Calculated properties

tetragonal Cu2Sc in I4/mmm, tetragonal was studied in r2SCAN + spin-orbit coupling (remark: not checked against measurements), where its areal ballistic conductance for transport normal to the (001) plane equals 0.470 ×10¹⁵ S/m², its areal ballistic conductance for transport normal to the (100) plane equals 0.533 ×10¹⁵ S/m², its areal ballistic conductance for transport normal to the (110) plane equals 0.574 ×10¹⁵ S/m², its areal ballistic conductance for transport normal to the (101) plane equals 0.538 ×10¹⁵ S/m², its areal ballistic conductance for transport normal to the (111) plane equals 0.569 ×10¹⁵ S/m² and its mean ballistic G/A, averaged over all planes equals 0.538 ×10¹⁵ S/m².
Within r2SCAN-D4//ωB97X-D3(BJ), the electron-attachment-induced cleavage of vapor-phase CFBrI into neutral CFI and the atomic bromine anion (remark: not checked against measurements) is found to have an Eth (thermochemical, 0 K) of -1.04 eV.
Yb-substituted Pbca Hf0.5Zr0.5O2 (antipolar orthorhombic), Yb/(all cations) = 6.25%, compensating O vacancy site fraction = 1.56% (fully relaxed Hf15Zr15Yb2O63 supercell, one special quasi-random structure) was studied in r2SCAN+rVV10, where its Yb effective coordination number equals 6.4, its mean bond length of ytterbium atoms equals 2.228 angstrom, its Hf effective coordination number equals 6.8, its mean bond length of hafnium atoms equals 2.133 angstrom, its Zr effective coordination number equals 6.7 and its mean bond length of zirconium atoms equals 2.146 angstrom.
Within r2SCAN+rVV10, the reaction OH* + Hthd → thd* + H2O (Hthd = 2,2,6,6-tetramethyl-3,5-heptanedione (enol)) on methylated amorphous SiO2 (a model of SiOCH), with 2.8 Si-CH3 and 1.4 OH per nm² (1.45 nm² cell) (remark: one patch of a glass that a learned potential made; the slab may have a lower form) is found to have a lower bound on the imaginary frequency of the transition state of 41 cm-1 and a zero-point correction to the activation energy measured from the separated reactants of 0.07 eV.